DFT results

Within DFT-PBEsol, YMo4Cu3O12 in Im-3 is found to have a Poisson's ratio (Hill average) of 0.369, a longitudinal speed of sound in a polycrystal of 6.863 km/s, a transverse speed of sound in a polycrystal of 3.127 km/s and an elastic Debye temperature of 478.7 K.
Within DFT-PBEsol, YGa12 in Fm-3m is found to have a Poisson's ratio (Hill average) of 0.351, a longitudinal speed of sound in a polycrystal of 3.908 km/s, a transverse speed of sound in a polycrystal of 1.873 km/s and an elastic Debye temperature of 221.6 K.
TiRuRhAl in F-43m was studied in DFT-PBEsol, where its Poisson's ratio (Hill average) equals 0.263, its longitudinal speed of sound in a polycrystal equals 6.860 km/s, its transverse speed of sound in a polycrystal equals 3.889 km/s and its elastic Debye temperature equals 538.8 K.
Rb3NiH6 in Fm-3m was studied in BLYP, where its Poisson's ratio (Hill average) equals 0.303, its longitudinal speed of sound in a polycrystal equals 2.977 km/s, its transverse speed of sound in a polycrystal equals 1.583 km/s and its elastic Debye temperature equals 202.2 K.
Heusler ZrRu2Sn was studied in optB86b-vdW, where its Poisson's ratio (Hill average) equals 0.280, its longitudinal speed of sound in a polycrystal equals 5.818 km/s, its transverse speed of sound in a polycrystal equals 3.216 km/s and its elastic Debye temperature equals 417.8 K.
NiZnC6N6 in Fm-3m was studied in DFT-PBEsol, where its Poisson's ratio (Hill average) equals 0.393, its longitudinal speed of sound in a polycrystal equals 6.595 km/s, its transverse speed of sound in a polycrystal equals 2.772 km/s and its elastic Debye temperature equals 348.5 K.
Sc4GeTe3 in Pm-3m was studied in DFT-PBEsol, where its Poisson's ratio (Hill average) equals 0.272, its longitudinal speed of sound in a polycrystal equals 4.780 km/s, its transverse speed of sound in a polycrystal equals 2.677 km/s and its elastic Debye temperature equals 310.1 K.
Within hybrid DFT (HSE06), Rh7Zn in Fm-3m is found to have a Poisson's ratio (Hill average) of 0.276, a longitudinal speed of sound in a polycrystal of 6.122 km/s, a transverse speed of sound in a polycrystal of 3.406 km/s and an elastic Debye temperature of 474.5 K.